Simulation summary

MnPd2O6 (P-31m), at 300 K / r2SCAN+rVV10 / phonon frequency below which 50% of the heat is carried for a grain size of 100 nm: 143 1/cm / phonon frequency below which 90% of the heat is carried for a grain size of 100 nm: 286 1/cm
ZnNi9O10 (P-1), at 300 K / r2SCAN+U / phonon frequency below which 50% of the heat is carried for a grain size of 100 nm: 123 1/cm / phonon frequency below which 90% of the heat is carried for a grain size of 100 nm: 284 1/cm